{"compound": "ZrCoGa", "space_group": "P-62m, no. 189", "method": "r²SCAN+DMFT at 600 K with a fixed double counting", "remark": "with mostly assumed scattering", "paramagnetic-state electron thermal conductivity at 600 K from dynamical mean-field theory [W/(m K)]": 17.8}
{"compound": "Ruddlesden–Popper Sr4V3O10", "system": "u: 5.8, double counting: fixed, bands: r2scan, kelvin: 600", "method": "r²SCAN+DMFT at 600 K with U = 5.8 eV and a fixed double counting", "remark": "with mostly assumed scattering", "paramagnetic-state electron thermal conductivity at 600 K from dynamical mean-field theory [W/(m K)]": 10.1}
{"compound": "Fe3GaAl", "space_group": "R-3m", "method": "r²SCAN+DMFT at 600 K with a fixed double counting", "paramagnetic-state electron thermal conductivity at 600 K from dynamical mean-field theory [W/(m K)]": 9.8}
{"compound": "CrTi4N5", "space_group": "I4/mmm", "method": "r²SCAN+DMFT at 600 K", "remark": "with mostly assumed scattering", "paramagnetic-state electron thermal conductivity at 600 K from dynamical mean-field theory [W/(m K)]": 35.3, "S²σ (paramagnetic, DMFT, T = 600 K) [μW/(cm K²)]": 0.0}
{"compound": "Sc6Ni5", "space_group": "Immm, no. 71", "method": "r²SCAN+DMFT at 600 K with a fixed double counting", "remark": "with mostly assumed scattering", "paramagnetic-state electron thermal conductivity at 600 K from dynamical mean-field theory [W/(m K)]": 30.9}
{"compound": "Ti3Mn", "space_group": "Immm, no. 71", "method": "r²SCAN+DMFT at 600 K with a fixed double counting", "remark": "with mostly assumed scattering", "paramagnetic-state electron thermal conductivity at 600 K from dynamical mean-field theory [W/(m K)]": 26.7}
{"compound": "Al2Ti7O15", "space_group": "C2/m, no. 12", "method": "r²SCAN+DMFT at 600 K", "remark": "with mostly assumed scattering", "paramagnetic-state electron thermal conductivity at 600 K from dynamical mean-field theory [W/(m K)]": 3.6}
{"compound": "Mg3Ni2Zn", "space_group": "Fd-3m", "method": "r²SCAN+DMFT at 600 K with a fixed double counting", "remark": "with mostly assumed scattering", "paramagnetic-state electron thermal conductivity at 600 K from dynamical mean-field theory [W/(m K)]": 52.5}
{"compound": "Dy3Pt5Ga6", "space_group": "Pmmn, no. 59", "method": "r²SCAN+DMFT at 600 K with a fixed double counting", "remark": "with mostly assumed scattering", "paramagnetic-state electron thermal conductivity at 600 K from dynamical mean-field theory [W/(m K)]": 32.4}
{"compound": "Ta3Mn2", "space_group": "P4/mmm, no. 123", "method": "r²SCAN+DMFT at 600 K with a fixed double counting", "remark": "with mostly assumed scattering", "paramagnetic-state electron thermal conductivity at 600 K from dynamical mean-field theory [W/(m K)]": 42.3}
{"compound": "FeIr8", "space_group": "I4/mmm", "method": "r²SCAN+DMFT at 600 K with a fixed double counting", "remark": "with mostly assumed scattering", "paramagnetic-state electron thermal conductivity at 600 K from dynamical mean-field theory [W/(m K)]": 140.5}
{"compound": "Fe3GaSi2", "space_group": "P4/mmm, no. 123", "system": "double counting: fixed, bands: r2scan, kelvin: 600", "method": "r²SCAN+DMFT at 600 K with a fixed double counting", "remark": "with mostly assumed scattering", "paramagnetic-state electron thermal conductivity at 600 K from dynamical mean-field theory [W/(m K)]": 37.9}
{"compound": "FeZn7", "space_group": "Fm-3m, no. 225", "method": "r²SCAN+DMFT at 600 K with a fixed double counting", "remark": "with mostly assumed scattering", "paramagnetic-state electron thermal conductivity at 600 K from dynamical mean-field theory [W/(m K)]": 24.7}
{"compound": "Bi5Ir2O12", "space_group": "C2/m", "method": "r²SCAN+DMFT at 600 K", "remark": "with mostly assumed scattering", "paramagnetic-state electron thermal conductivity at 600 K from dynamical mean-field theory [W/(m K)]": 2.9}
{"compound": "Nd2CoOs3", "space_group": "R-3m, no. 166", "method": "r²SCAN+DMFT at 600 K with a fixed double counting", "remark": "with mostly assumed scattering", "paramagnetic-state electron thermal conductivity at 600 K from dynamical mean-field theory [W/(m K)]": 29.0}
{"compound": "Nd2CoN3", "space_group": "Immm, no. 71", "system": "double counting: fixed, bands: r2scan, kelvin: 600", "method": "r²SCAN+DMFT at 600 K with no U on the anions and a fixed double counting", "remark": "with mostly assumed scattering", "paramagnetic-state electron thermal conductivity at 600 K from dynamical mean-field theory [W/(m K)]": 10.6}